Computed values

With r2SCAN on HSE06 geometries, we obtain for Sn on Y's site in cubic Y2O3 in Ia-3 (charge 0, spin 1/2, on the Y site with 6 O at a mean 2.28 Å, about S6 symmetry, nucleus: Y with 6 O at 2.25 to 2.33 Å, 4.0 Å from the atom with the most spin, mean of 6 alike) (remark: this charge is never the stable one; the isotropic part lacks core polarization) a ⁸⁹Y isotropic hyperfine coupling constant of -3.55 MHz and an anisotropic ⁸⁹Y hyperfine parameter b (A∥ = a + 2b) of -0.30 MHz.